First-principles data

Within DFT (PBEsol), zinc incorporated on the copper sublattice (ZnCu) in SrYCuSe₃ (#63) (1 in 6) is found to have a substitution energy of 0.56 eV.